PET-MAD-S 1.6 (machine-learned potential) gives the hcp Au (0001) surface (17.0 Å slab) a γ_surf of 0.7 J m-2. In the lab, Au (Fm-3m) shows a mean surface energy of 1.4 J/m² (solid-vapor).
EAM (force field) predicts that the Fe2PtNi (110) surface [Pmmm] (8.5 Å slab) has a γ_surf of 2.1 J m-2.
PET-OMat-S (machine-learned potential) gives the LaIrGe3 (100) surface [I4mm] (4.5 Å slab) a γ_surf of 0.9 J m-2.
GGA-PBE predicts that the PtAs2 (11-20) surface [P-3m1] (3.6 Å slab) has a γ_surf of 0.3 J m-2.
WC predicts that the O3-NaCoO2 (11-20) surface (7.2 Å slab) (remark: doubtful: it includes the strain energy of another functional's geometry) has a γ_surf of 1.9 J m-2.
PET-OMat-S (machine-learned potential) gives the LiZn3 (0001) surface [P63/mmc] (8.7 Å slab) a γ_surf of 0.7 J m-2.
LDA predicts that the (001) surface of rutile ZnF2 [P42/mnm] (7.8 Å film) has a γ_surf of 1.2 J m-2.
GGA-PBEsol predicts that the ZrCuSn2 (100) surface [P4/nmm] (8.3 Å slab) has a γ_surf of 1.4 J m-2.
GGA-PBEsol predicts that the (010) surface of Na2LiRh3O6 [C2/m] (14.1 Å film) (remark: doubtful: it includes the strain energy of another functional's geometry) has a γ_surf of 1.9 J m-2.
GGA-PBE predicts that the CdZnSSe (11-20) surface [P3m1] (8.2 Å slab) has a γ_surf of 0.2 J m-2.
GGA-PBEsol gives the CoNiSi4 (11-20) surface [R-3m] (3.8 Å slab) a γ_surf of 1.7 J m-2.
MACE-MPA-0 (machine-learned potential) gives the FeTaN2 (11-20) surface [P-6m2] (8.8 Å slab) a γ_surf of 0.7 J m-2.
r2SCAN+rVV10 gives the Ti2Ni2GeSi (010) surface [P21/m] (7.3 Å slab) (remark: doubtful: it includes the strain energy of another functional's geometry) a γ_surf of 2.8 J m-2.
PET-MAD-S 1.6+D3(BJ) (machine-learned potential) gives the (100) surface of In2TeS [Pmn21] (4.2 Å film) a γ_surf of 0.3 J m-2.
GGA-PBE predicts that the Ag (0001) surface [R-3m] (14.2 Å slab) (remark: doubtful: it includes the strain energy of another functional's geometry) has a γ_surf of 0.7 J m-2. In the lab, Ag (Fm-3m) shows a mean surface energy of 1.14 J/m² (crystal-vapour).
GGA-PBEsol predicts that the PbCdSTe (11-20) surface [R3m] (6.4 Å slab) (remark: doubtful: it includes the strain energy of another functional's geometry) has a γ_surf of 0.3 J m-2.
GGA-PBE gives the (110) surface of RuNiCu [I4mm] (3.7 Å film) a γ_surf of 2.1 J m-2.
r2SCAN+D4 predicts that the orthorhombic InS (001) surface (7.9 Å slab) (remark: doubtful: it includes the strain energy of another functional's geometry) has a γ_surf of 0.5 J m-2.
PET-OMat-S (machine-learned potential) predicts that the Ga2AlAs3 (11-20) surface [P3m1] (8.1 Å slab) has a γ_surf of 0.6 J m-2.
LDA predicts that the (010) surface of FeNiB2 [P21/m] (9.0 Å film) (remark: doubtful: it includes the strain energy of another functional's geometry) has a γ_surf of 3.6 J m-2.
GGA-PBE predicts that the IrNiSi2 (100) surface [Pmn21] (3.5 Å slab) has a γ_surf of 1.8 J m-2.
GGA-PBEsol gives the scheelite ZrGeO4 (001) surface (10.5 Å slab) a γ_surf of 1.1 J m-2.
GGA-PBE predicts that the HfZrSi2 (100) surface [P21/m] (10.6 Å slab) has a γ_surf of 1.8 J m-2.
PET-OMat-S (machine-learned potential) gives the VNbCN (11-20) surface [P3m1] (4.4 Å slab) a γ_surf of 2.6 J m-2.